A Zn dopant on a Rh site in CsCl-type RhAl (1 of 32 replaced) was studied in DFT (PBEsol), where its density of states within about 0.4 eV of the Fermi energy equals 0.345 states/eV per atom.

Within hybrid DFT (HSE06), a CsAlSe₂(001) slab (No. 15) (22.2-Å-thick slab) is found to have a surface energy per unit area of 0.41 J/m².

Fe₄Pd₃Pt₂ (No. 44) was studied in EAM (force field), where its cell volume per atom equals 13.2 Å^3/atom.

Within DFT (r2SCAN), a Zr₄C₃P(11-20) slab (No. 166) (6.7-Å-thick slab) is found to have a density of states within about 0.2 eV of the Fermi energy of 0.385 states/eV per atom.

Within DFT (PBEsol), a Mn dopant on a Ta site in MAX-phase Ta₂GaC (1 of 16 replaced) is found to have a substitution energy of 1.39 eV.

A Cl dopant on a Se site (site 1 of 8) in a sheet of Hf₃Ti₂Se₈Te₂ (1 of 16 replaced) was studied in DFT (LDA), where its work function equals 5.28 eV.

Cs2RhF6 (P-3m1) was studied in OFR2, where its maximum spin magnetic moment on a single atom equals 0.699 Bohr magnetons.

A Cd dopant on a Ga site in GaAl₅Sb₆ (No. 146) (1 of 4 replaced) was studied in DFT (r2SCAN), where its calculated max. energy gap near E_F equals 1.103 eV and its calculated electronic gap between occupied and empty levels equals 0.000 eV.